Computed values

Within r2SCAN+rVV10, an antipolar Pbca Hf0.5Zr0.5O2 (201) slab in vacuum (3 cation layers) (indexed with a = 10.0 Å, b = 5.2 Å, c = 5.1 Å, alternating Hf/Zr layers, no adsorbates) (remark: not checked against measurements; the film left that phase as it relaxed, and what it became depends on the search) is found to have an excess normal force per unit width per face along the 5.24 Å cell edge (positive in tension) of -1.25 N/m, a half the slab's total excess 2D stress perpendicular to the 5.24 Å lattice vector (tensile positive) of 6.33 N/m and an abs. excess shear stress (per face, along the 5.24 Å cell axis) of 0.59 N/m.